With r2SCAN+SOC, we obtain for CuZn₂Si (Pmm2, no. 25) (on the lattice of CuZn2Al) a D(E) averaged from about 0.2 eV below to about 0.2 eV above EF of 0.322 states/eV per atom.

With HSE06 hybrid DFT, we obtain for TiCoPtAl (F222, no. 22) (remark: doubtful: the average over energy may be far from the value at the Fermi level itself, and can even change the other way) a D(E) averaged from about 0.4 eV below to about 0.4 eV above EF of 0.129 states/eV per atom.

With PBE0, we obtain for zinc zirconate (R3̄, no. 148) (on the lattice of ZnTiO3) a calculated lowest direct band-gap energy E_dir of 6.361 eV.

Calculations on HfSn2Te6 (P-3m1) (+1% biaxial strain in the (0001) plane) with rVV10 yield an average volume per atom of 33.0 Å3/atom.

Calculations on GeSi₂ (I4̄m2, no. 119) (-3% biaxial strain in the (001) plane, other dimensions held) with PET-MAD-S 1.6 (machine-learned potential) yield a ΔE vs. the undeformed cell of 23.83 meV per atom and a mean biaxial stress (tension positive) of -6.506 GPa.

Calculations on Al₄PN₂Sb (Pm, no. 6) with HSE06 hybrid DFT yield a lowest zone-center optical phonon frequency (negative if imaginary) of 98.83 1/cm.

With r2SCAN meta-GGA, we obtain for SrPb3S4 (Cmmm) (remark: without LO-TO splitting) a highest optical phonon frequency at Γ of 248 1/cm.

Calculations on MgPt₅ (Cmmm, no. 65) (+1.5% uniaxial strain along [100]) with HISS yield a D(E) averaged from about 0.2 eV below to about 0.2 eV above EF of 0.459 states/eV per atom.

With r2SCAN meta-GGA, we obtain for GaAl₃SbAs₃ (R3m, no. 160) (-3.6% uniaxial strain along [1-100]) (remark: without LO-TO splitting) a highest optical phonon frequency at Γ of 375 1/cm.

Calculations on potassium metaarsenate (R3̄, no. 148) with HSE06 hybrid DFT yield a calculated lowest direct band-gap energy E_dir of 5.380 eV and a directionally averaged hole effective mass (harmonic mean) of 3.501 m_0.

With MACE-MPA-0 (machine-learned potential), we obtain for Ta₆CSb (R3̄, no. 148) a lowest zone-center optical phonon frequency (negative if imaginary) of 40.21 1/cm.

With r2SCAN meta-GGA, we obtain for Mg₂AsI (R3m, no. 160) (remark: doubtful) a directionally averaged hole effective mass (harmonic mean) of 0.398 m_0.

With HSE06 hybrid DFT, we obtain for BaIrRhO6 (P312) (-0.5% uniaxial strain along [0001]) (remark: doubtful) a calculated lowest direct band-gap energy E_dir of 0.712 eV.

In experiments on PtS (P42/mmc), the band gap is 0.64 eV (tetragonal, B17, polycrystal, thermal gap, p-type). Calculations on cooperite (platinum(II) sulfide) with WC yield a calculated Eg of 0.41 eV.

With GGA-PBEsol, we obtain for ZrAg₅ (Cmmm, no. 65) a D(E) averaged from about 0.2 eV below to about 0.2 eV above EF of 0.718 states/eV per atom, a Voigt–Reuss–Hill shear modulus of 31.17 GPa, a VRH-averaged elastic modulus E of 86.01 GPa, a Voigt-Reuss-Hill Poisson ratio ν_VRH of 0.380, a speed of sound (longitudinal, polycrystalline) of 4.023 km/s and an aggregate shear-wave velocity VS of 1.772 km/s.

Calculations on Li3Ga (Fm-3m) with GGA-PBEsol yield an electron MFP at room temperature of 6.745 nm.

Calculations on In₅Sb₃Se₃ (Pmm2, no. 25) with HSE06 hybrid DFT yield a calculated lowest direct band-gap energy E_dir of 0.565 eV.

With GGA-PBEsol, we obtain for MnCoF₆ (R3̄, no. 148) (remark: not the ground state) a formation energy per atom of -2.11 eV/atom.

With r2SCAN meta-GGA, we obtain for Ba₂AuP (R3m, no. 160) an average volume per atom of 36.8 Å3/atom.

Calculations on Ga₄N₃As (P3m1, no. 156) with r2SCAN meta-GGA (remark: without LO-TO splitting) yield a highest optical phonon frequency at Γ of 648 1/cm.

Calculations on LaAuO₂ (P6₃/mmc, no. 194) with GGA-PBEsol yield a lowest zone-center optical phonon frequency (negative if imaginary) of 19.28 1/cm.

Calculations on CsLiS (R3̄m, no. 166) with HSE06 hybrid DFT yield a calculated Eg of 1.87 eV.

Calculations on LaTiPt₂Al (I4̄m2, no. 119) with r2SCAN meta-GGA yield a D(E) averaged from about 0.2 eV below to about 0.2 eV above EF of 0.979 states/eV per atom, an intraband plasma frequency ωp (isotropic average) of 3.004 eV, an intraband plasma energy for polarisation parallel to the basal plane of 3.497 eV, an intraband plasma energy for polarisation parallel to the c axis of 1.617 eV, a direction-averaged ρλ of 16.90 10⁻¹⁶ Ω m² and a basal-plane ρλ of 12.72 10⁻¹⁶ Ω m².

With DFT-LDA, we obtain for MnIn (P6/mmm, no. 191) (-2% uniaxial strain along [11-20]) a D(E) averaged from about 0.2 eV below to about 0.2 eV above EF of 1.180 states/eV per atom, a degree of spin polarisation around EF of -59.42 % and a highest spin magnetic moment among all atomic sites of 3.163 μB.

With GGA-PBEsol, we obtain for Na₂SnTeO₆ (R3̄, no. 148) a Debye temperature derived from elastic moduli of 525.3 K.

Calculations on Zr6WPt (I4/mmm) (-2.4% uniaxial strain along [110], other dimensions held) with HSE06 hybrid DFT (remark: without LO-TO splitting) yield a highest optical phonon frequency at Γ of 213 1/cm.

With optB88-vdW, we obtain for CuCdAlS₃ (Cm, no. 8) (+2% biaxial strain in the (001) plane) a ΔE vs. the undeformed cell of 4.426 meV per atom and a mean biaxial stress (tension positive) of 1.635 GPa.

With GGA-PBEsol, we obtain for rubidium silver bismuth chloride (Fm3̄m, no. 225) a bulk modulus K of 30 GPa.

With DFT-LDA, we obtain for NbTaV (Imma) (remark: doubtful: it includes the strain energy of another functional's geometry) a formation energy per atom of 0.10 eV/atom.

With GGA-PBEsol, we obtain for RbPbIrH₆ (P3m1, no. 156) a formation energy per atom of -0.18 eV/atom.

With GGA-PBEsol, we obtain for VSn₃O₈ (Immm, no. 71) (remark: doubtful) a directionally averaged hole effective mass (harmonic mean) of 2.057 m_0.

With HSE06 hybrid DFT, we obtain for VNi₅ (P4/mmm, no. 123) a calculated Eg of 0.00 eV.